Computed values

[r²SCAN with spin–orbit coupling] tetragonal Cu2CaS2 in I4_1/amd: spin splitting of the valence band = 0.00 meV, spin-splitting parameter α of the valence band = 0.00 eV Å, SOC-induced conduction-band spin splitting = 0.00 meV, spin-splitting coefficient α_CB = 0.00 eV Å
[HSE06] SrAgBiF6 in P42nm: theoretical smallest direct band-gap energy E_g,dir = 5.22 eV, theoretical fundamental gap including spin–orbit effects = 4.46 eV, theoretical E_g^dir (with SOC) = 4.52 eV
[r2SCAN] orthorhombic In4Hf3Mg in Pmna: optical dielectric constant (real part, 633 nm) = 2.3, ε″(633 nm) = 24
[r2SCAN] monoclinic Ga2RhHf2 in C2/m: plasma energy ħω_p = 3.18 eV, RMS Fermi velocity = 3.82 ×10⁵ m/s, ρ_0λ product = 19.9 ×10⁻¹⁶ Ω m², minimum unscreened plasma frequency = 2.35 eV, largest intraband plasma frequency = 3.55 eV, ρλ product along the best axis = 16.4 ×10⁻¹⁶ Ω m²
[r²SCAN+rVV10] trigonal Y2SiBr2 in P-3m1: average net Bader charge per Y atom = 1.81 e, average net Bader charge per Si atom = -2.10 e, average net Bader charge per Br atom = -0.76 e
[r²SCAN+U+rVV10] orthorhombic CoCl2·H2O in Pna2_1: electron occupation of the 3p subshell per chlorine atom = 5.6, band center ε_3p − E_VBM of occupied Cl states = -2.11 eV
[r2SCAN] tetragonal Ru3HfSc2 in P4/mmm: N(E_F) including spin-orbit coupling = 0.54 per eV per atom, atomisation energy per atom including spin-orbit effects = 6.09 eV atom⁻¹
[r2SCAN] Cs2Al2O(AsO4)2 in P-1: m_n* at 13° to the bc-plane normal = 0.47 m0, effective mass of electrons (23° from the normal to the a–c plane) = 0.49 m0, electron m* at 18° relative to [01−1] = 0.53 m0
[r²SCAN+rVV10] triclinic C11H8AgN5O3 in P-1: electron occupation of the 4d subshell per silver atom = 9.9, band center ε_4d − E_VBM of occupied Ag states = -1.70 eV, electron occupation of the 2p subshell per carbon atom = 2.7, band center ε_2p − E_VBM of occupied C states = -5.41 eV, electron occupation of the 2p subshell per oxygen atom = 4.5, band center ε_2p − E_VBM of occupied O states = -3.65 eV
[r²SCAN shifted to the HSE06 gap with spin–orbit coupling] BiBr2F in Immm: theoretical optical absorption onset relative to E_g = 0.09 eV, E_onset (direct absorption, α = 10/μm) = 2.91 eV, α_direct at λ = 589 nm = 0.00 per μm, ideal solar cell efficiency for a 0.5 μm thick absorber with direct absorption only = 8.3 %
[r2SCAN] In5Ga6 in C2/m: E_form = 0.07 eV atom⁻¹
[r²SCAN+rVV10] tetragonal AgLa2Sb4 in P-4m2: average net Bader charge per La atom = 1.53 e, average net Bader charge per Ag atom = -0.44 e, average net Bader charge per Sb atom = -0.65 e
[HSE06] triclinic Pb2Se5 in P1: theoretical smallest direct band-gap energy E_g,dir = 0.96 eV, theoretical fundamental gap including spin–orbit effects = 0.60 eV, theoretical E_g^dir (with SOC) = 0.84 eV
[r2SCAN] monoclinic Sc6CuSe3S2 in C2/m: reflectance at 450 nm = 28 %, reflectance at 550 nm = 33 %, reflectance at 633 nm = 43 %, reflectance at 650 nm = 45 %
[r2SCAN] triclinic V3BiSr2O11 in P-1: stiffness coefficient c24 = 8.5 GPa, stiffness coefficient c25 = 1.2 GPa, stiffness coefficient c26 = 5.1 GPa, stiffness coefficient c34 = 2.5 GPa, stiffness coefficient c35 = -3.0 GPa, stiffness coefficient c36 = 1.9 GPa
[r2SCAN] orthorhombic Ga5Rh2Ba in Immm (remark: metallic, and in good metals electrons carry most of the heat): bulk modulus divided by modulus of rigidity = 1.34, P-wave velocity V_P = 3.52 km s⁻¹, speed of sound (transverse waves) = 2.15 km s⁻¹, average speed of sound = 2.38 km s⁻¹, characteristic Debye temperature Θ = 262 K, lower limit of lattice thermal conductivity = 0.60 W m-1 K-1
[r2SCAN] Rb6TeO6 in R-3: m_n* parallel to the (001) plane = 0.45 m0, c-axis electron effective mass = 0.49 m0
[r2SCAN] Zr4AgN2 in Cmcm: resistivity–mean free path product along the worst axis = 33.3 ×10⁻¹⁶ Ω m²
[r2SCAN] orthorhombic CdPtPd2 in Cmmm: average net Bader charge per Pd atom = -0.12 e, average net Bader charge per Pt atom = -0.31 e, average net Bader charge per Cd atom = 0.56 e
[r²SCAN+rVV10] monoclinic PuLi3Br8 in C2/m: absolute local spin moment on Pu including SOC = 3.75 Bohr magnetons, net spin magnetisation including spin-orbit coupling = 2.94 μB per formula unit
[r²SCAN+rVV10] Fr2PCl5 in I4mm: shortest P–Cl bond length = 2.09 Å, shortest Fr–Cl bond length = 3.59 Å
[r2SCAN] tetragonal Zn8Cu4Sc in I4/mmm: electron occupation of the 3d subshell per scandium atom = 2.2, DOS-weighted average of E − E_F over occupied Sc 3d states = -1.68 eV, electron occupation of the 3d subshell per copper atom = 9.8, DOS-weighted average of E − E_F over occupied Cu 3d states = -3.44 eV, electron occupation of the 3d subshell per zinc atom = 10, DOS-weighted average of E − E_F over occupied Zn 3d states = -7.59 eV
[r²SCAN+rVV10] monoclinic C13H13N3OS in P2_1: effective electron mass m*_e (∥ [101]) = 2.7 m0, m_e*[010] = 3.3 m0, electron m* at 18° relative to [10−1] = 4.0 m0
[r²SCAN+rVV10] monoclinic ThRbTe2Br in P2_1/m: shortest Th–Br bond length = 2.83 Å, shortest Th–Te bond length = 3.07 Å, shortest Rb–Br bond length = 3.38 Å
[r²SCAN+U+rVV10] trigonal Mn2RbCs3I8 in P-3m1: avg. Bader vol. (Cs) = 45.5 Å^3, avg. Bader vol. (Rb) = 26.8 Å^3, avg. Bader vol. (Mn) = 16.3 Å^3, avg. Bader vol. (I) = 60.6 Å^3
[r²SCAN+rVV10] monoclinic Bi3Y6Sb2Te in C2/m: electric field gradient V_zz at Sb = -1.00 ×10²¹ V/m², η of the EFG at Sb = 0.71, modulus of the antimony nuclear quadrupole coupling e²Qq/h = 13.1 MHz, highest zero-field quadrupole resonance frequency of the Sb nuclei = 3.64 MHz, electric field gradient V_zz at Te = 1.67 ×10²¹ V/m², η of the EFG at Te = 0.97
[GW (G₀W₀@r²SCAN)] K-dawsonite (potassium aluminum carbonate hydroxide): theoretical smallest direct band-gap energy E_g,dir = 8.94 eV, quasiparticle weight at the valence band maximum = 0.81, spectral weight of the quasiparticle peak at the CBM = 0.88
[r2SCAN] LaMg3Pd2 in C2/m: E_form = -0.54 eV atom⁻¹
[r2SCAN] orthorhombic Al2SrBa2Si2 in Immm: stiffness coefficient c44 = 20.0 GPa, stiffness coefficient c55 = 15.8 GPa, stiffness coefficient c66 = 33.5 GPa
[r2SCAN] beta-sodium aluminum hexahydride in Fm-3m: first-order pressure coefficient of the electronic gap = 122 meV/GPa, theoretical slope of E_g versus the natural logarithm of volume = -3.98 eV, bulk modulus B = 32.6 GPa
[r2SCAN] monoclinic SnRhBa4 in C2/c: mean atomic volume = 40.3 Å3/atom
[r2SCAN] tetragonal Al3Au5 in P4/mmm: mean atomic volume = 16.4 Å3/atom